We ran HSE06 on Fe on the Ga site neighboring In on the Ga site (Fe_Ga–In_Ga) in β-Ga2O3 (charge 0, spin 5/2, on the Ga site with 6 O at a mean 2.00 Å and the Ga site with 6 O at a mean 2.00 Å, about C1 symmetry, nucleus: O with 3 Ga at 1.86 to 2.07 Å and 1 Fe at 2.10 Å, 2.1 Å from the atom with the most spin) and found that its ¹⁷O principal hyperfine coupling constant (smallest in magnitude) is -6.82 MHz, its ¹⁷O HFC principal value Aii (second largest in magnitude) is -6.96 MHz, its ¹⁷O A-tensor eigenvalue of largest magnitude is -14.6 MHz and its core spin-polarisation contribution to A_iso(¹⁷O) is 1.89 MHz.
When a Mo interstitial (Mo_i) in α-Al2O3 in R-3c, No. 167 (charge +2, spin 1, about S6 symmetry, nucleus: O with 4 Al at 1.81 to 1.98 Å, 4.47 Å from the atom with the most spin, mean of 6 alike) is calculated with HSE06, the ¹⁷O principal hyperfine coupling constant (smallest in magnitude) is -0.08 MHz, the ¹⁷O HFC principal value Aii (second largest in magnitude) is -0.10 MHz, the ¹⁷O A-tensor eigenvalue of largest magnitude is -0.58 MHz and the core spin-polarisation contribution to A_iso(¹⁷O) is 0.04 MHz.
When Ga on the Hf site neighboring Ga on the Hf site (Ga_Hf–Ga_Hf) in ordered Hf0.5Zr0.5O2 in Pc, No. 7 (polar orthorhombic phase, Hf and Zr in alternate (001) planes, charge -1, spin 1/2, about C1 symmetry, nucleus: O with 1 Hf at 2.04 Å, 1 Ga at 2.16 Å, 1 Zr at 2.16 Å and 1 O at 2.27 Å, 2.27 Å from the atom with the most spin) is calculated with HSE06 (remark: this charge is never the stable one), the ¹⁷O principal hyperfine coupling constant (smallest in magnitude) is -22.3 MHz, the ¹⁷O HFC principal value Aii (second largest in magnitude) is -23.5 MHz, the ¹⁷O A-tensor eigenvalue of largest magnitude is -151 MHz and the core spin-polarisation contribution to A_iso(¹⁷O) is 36.4 MHz.
We ran HSE06 on Si on the La site neighboring a H interstitial (Si_La–H_i) in hexagonal La2O3 (charge +1, spin 1/2, about C1 symmetry, nucleus: O with 4 La at 2.32 to 2.43 Å, 4.6 Å from the atom with the most spin) (remark: this charge is never the stable one; probably depends on the cell's size) and found that its ¹⁷O principal hyperfine coupling constant (smallest in magnitude) is 1.55 MHz, its ¹⁷O HFC principal value Aii (second largest in magnitude) is 1.83 MHz, its ¹⁷O A-tensor eigenvalue of largest magnitude is -11.0 MHz and its core spin-polarisation contribution to A_iso(¹⁷O) is 2.99 MHz.
When C on the O site neighboring La on the Hf site (C_O–La_Hf) in monoclinic HfO2 in P2_1/c, No. 14 (charge +2, spin 1/2, on the O site with 3 Hf at a mean 2.08 Å, about C1 symmetry, nucleus: O with 3 Hf at 2.05 to 2.21 Å and 1 La at 2.44 Å, 2.94 Å from the atom with the most spin) is calculated with HSE06, the ¹⁷O principal hyperfine coupling constant (smallest in magnitude) is -4.94 MHz, the ¹⁷O HFC principal value Aii (second largest in magnitude) is -5.06 MHz, the ¹⁷O A-tensor eigenvalue of largest magnitude is -14.7 MHz and the core spin-polarisation contribution to A_iso(¹⁷O) is 2.32 MHz.
We ran HSE06 on vanadium on the Ti site in anatase (TiO2) (charge +2, spin 1/2, about C1 symmetry, nucleus: O with 1 V at 1.79 Å and 2 Ti at 2.08 to 2.10 Å, 2.62 Å from the atom with the most spin) (remark: a lower, rearranged state exists) and found that its ¹⁷O principal hyperfine coupling constant (smallest in magnitude) is -1.26 MHz, its ¹⁷O HFC principal value Aii (second largest in magnitude) is -1.66 MHz, its ¹⁷O A-tensor eigenvalue of largest magnitude is -25.3 MHz and its core spin-polarisation contribution to A_iso(¹⁷O) is 6.79 MHz.
When Rh on Zn's site in wurtzite ZnO in P63mc (charge 0, spin 3/2, about C3v symmetry, nucleus: O with 4 Zn at 1.96 to 1.98 Å, 4.99 Å from the atom with the most spin, mean of 3 alike) is calculated with HSE06, the ¹⁷O principal hyperfine coupling constant (smallest in magnitude) is -0.64 MHz, the ¹⁷O HFC principal value Aii (second largest in magnitude) is -0.64 MHz, the ¹⁷O A-tensor eigenvalue of largest magnitude is -1.22 MHz and the core spin-polarisation contribution to A_iso(¹⁷O) is 0.08 MHz.
We ran HSE06 on Mo on the Sn site (Mo_Sn) in cassiterite (SnO2) (charge 0, spin 1, about C2h symmetry, nucleus: O with 1 Mo at 2.01 Å and 2 Sn at 2.09 Å, 2.01 Å from the atom with the most spin, mean of 2 alike) and found that its ¹⁷O principal hyperfine coupling constant (smallest in magnitude) is 0.75 MHz, its ¹⁷O HFC principal value Aii (second largest in magnitude) is 3.65 MHz, its ¹⁷O A-tensor eigenvalue of largest magnitude is 7.35 MHz and its core spin-polarisation contribution to A_iso(¹⁷O) is -1.02 MHz.
We ran HSE06 on Li on the Mg site neighboring a Mg vacancy (Li_Mg–V_Mg) in B1 MgO (charge 0, spin 1/2, about C2v symmetry, nucleus: O with 5 Mg at 2.00 to 2.06 Å, 3.07 Å from the atom with the most spin, mean of 2 alike) and found that its ¹⁷O principal hyperfine coupling constant (smallest in magnitude) is -0.56 MHz, its ¹⁷O HFC principal value Aii (second largest in magnitude) is -0.56 MHz, its ¹⁷O A-tensor eigenvalue of largest magnitude is -7.87 MHz and its core spin-polarisation contribution to A_iso(¹⁷O) is 1.84 MHz.
When Cd on Ge's site in rutile GeO2 in P42/mnm (charge 0, spin 1, about D2h symmetry, nucleus: O with 2 Ge at 1.84 to 1.87 Å and 1 Cd at 2.06 Å, 2.06 Å from the atom with the most spin, mean of 4 alike) is calculated with HSE06, the ¹⁷O principal hyperfine coupling constant (smallest in magnitude) is -0.33 MHz, the ¹⁷O HFC principal value Aii (second largest in magnitude) is -0.86 MHz, the ¹⁷O A-tensor eigenvalue of largest magnitude is -65.6 MHz and the core spin-polarisation contribution to A_iso(¹⁷O) is 18.1 MHz.
When Pd on the Zr site (Pd_Zr) in baddeleyite (ZrO2) (charge +2, spin 1, about C1 symmetry, nucleus: O with 3 Zr at 2.03 to 2.22 Å, 2.72 Å from the atom with the most spin) is calculated with HSE06 (remark: a lower, rearranged state exists), the ¹⁷O principal hyperfine coupling constant (smallest in magnitude) is -0.26 MHz, the ¹⁷O HFC principal value Aii (second largest in magnitude) is -0.99 MHz, the ¹⁷O A-tensor eigenvalue of largest magnitude is -15.0 MHz and the core spin-polarisation contribution to A_iso(¹⁷O) is 4.33 MHz.
When N on the O site neighboring a Li interstitial (N_O–Li_i) in α-quartz SiO2 (charge +1, spin 1/2, about C1 symmetry, nucleus: O with 2 Si at 1.59 to 1.62 Å, 2.75 Å from the atom with the most spin) is calculated with HSE06, the ¹⁷O principal hyperfine coupling constant (smallest in magnitude) is 4.08 MHz, the ¹⁷O HFC principal value Aii (second largest in magnitude) is 4.14 MHz, the ¹⁷O A-tensor eigenvalue of largest magnitude is -11.1 MHz and the core spin-polarisation contribution to A_iso(¹⁷O) is 3.98 MHz.
When N on the O site (N_O) in zircon-type ZrSiO4 (charge +3, spin 1, about C1 symmetry, nucleus: O with 1 Si at 1.63 Å and 2 Zr at 2.12 to 2.27 Å, 2.91 Å from the atom with the most spin) is calculated with HSE06 (remark: this charge is never the stable one; a lower, rearranged state exists), the ¹⁷O principal hyperfine coupling constant (smallest in magnitude) is -0.60 MHz, the ¹⁷O HFC principal value Aii (second largest in magnitude) is -0.75 MHz, the ¹⁷O A-tensor eigenvalue of largest magnitude is -3.81 MHz and the core spin-polarisation contribution to A_iso(¹⁷O) is 0.61 MHz.
We ran HSE06 on Al on the Si site neighboring a Si-on-Hf antisite defect (Al_Si–Si_Hf) in hafnon (HfSiO4) (charge -2, spin 1/2, about C1 symmetry, nucleus: O with 2 Si at 1.65 to 1.76 Å and 1 Hf at 2.35 Å, 1.76 Å from the atom with the most spin) and found that its ¹⁷O principal hyperfine coupling constant (smallest in magnitude) is -79.1 MHz, its ¹⁷O HFC principal value Aii (second largest in magnitude) is -79.3 MHz, its ¹⁷O A-tensor eigenvalue of largest magnitude is -102 MHz and its core spin-polarisation contribution to A_iso(¹⁷O) is 4.62 MHz.
When Mg at a substitutional site neighboring O at a substitutional site (Mg_C–O_C) in C in Fd-3m, No. 227 (charge +2, spin 1, about C3v symmetry, nucleus: O with 3 C at 1.58 Å and 1 Mg at 1.77 Å, part of the defect, 3.03 Å from the atom with the most spin) is calculated with HSE06, the ¹⁷O principal hyperfine coupling constant (smallest in magnitude) is 9.95 MHz, the ¹⁷O HFC principal value Aii (second largest in magnitude) is 9.95 MHz, the ¹⁷O A-tensor eigenvalue of largest magnitude is 10.3 MHz and the core spin-polarisation contribution to A_iso(¹⁷O) is 0.55 MHz.
When Ca on the Y site neighboring Hf on the Y site (Ca_Y–Hf_Y) in C-type Y2O3 (charge +1, spin 1/2, on the Y site with 6 O at a mean 2.28 Å and the Y site with 6 O at a mean 2.28 Å, about C1 symmetry, nucleus: O with 4 Y at 2.25 to 2.33 Å, 2.85 Å from the atom with the most spin) is calculated with HSE06, the ¹⁷O principal hyperfine coupling constant (smallest in magnitude) is 3.11 MHz, the ¹⁷O HFC principal value Aii (second largest in magnitude) is 3.19 MHz, the ¹⁷O A-tensor eigenvalue of largest magnitude is -27.2 MHz and the core spin-polarisation contribution to A_iso(¹⁷O) is 8.60 MHz.